When the (001) surface of AgReO4 (space group I41/a) (11.3 Å film) is calculated with PBEsol, the γ_surf is 0.22 J m-2.
We ran SevenNet-0 (machine-learned potential) on the (100) surface of AlTaO4 (space group C2/m) (5.8 Å film) and found that its γ_surf is 0.64 J m-2.
We ran PBE on the InGaNAs (11-20) surface (space group R3m) (d_slab = 7.4 Å) and found that its γ_surf is -0.10 J m-2.
We ran LDA on the (110) surface of CrFeCoZn (space group F-43m) (6.1 Å film) (remark: doubtful: it includes the strain energy of another functional's geometry) and found that its γ_surf is 2.39 J m-2.
We ran PET-OMat-S (machine-learned potential) on the (110) surface of HfSiO4 (space group I41/amd) (9.2 Å film) and found that its γ_surf is 1.22 J m-2.
When the (11-20) surface of InGaSb2 (space group P3m1) (4.5 Å film) is calculated with PBEsol, the γ_surf is 0.38 J m-2.
When the (110) surface of TiPtSi (space group F-43m) (6.3 Å film) is calculated with PET-MAD-S 1.6 (machine-learned potential), the γ_surf is 2.20 J m-2.
When the NiAl5 (001) surface (space group P2/m) (d_slab = 12.9 Å) is calculated with EAM (force field) (remark: doubtful: the cells may differ in a second way, such as a distortion that only some of them made, so their differences needn't come from the stated change), the γ_surf is 1.00 J m-2.
We ran LDA on the SrSi2 (001) surface (space group P4132) (d_slab = 4.9 Å) (remark: doubtful: it includes the strain energy of another functional's geometry) and found that its γ_surf is 1.04 J m-2.
When the (001) surface of GaAlS3 (space group C2/m) (20.3 Å film) is calculated with AM05 (remark: doubtful: it includes the strain energy of another functional's geometry), the γ_surf is 0.65 J m-2.
When the NaAlSi (100) surface (space group P4/nmm) (d_slab = 4.1 Å) is calculated with r2SCAN (remark: doubtful: it includes the strain energy of another functional's geometry), the γ_surf is 0.70 J m-2.
We ran PBEsol on the ordered Ta0.5Nb0.5C (11-20) surface (space group P-6m2) (d_slab = 9.1 Å) and found that its γ_surf is 2.79 J m-2.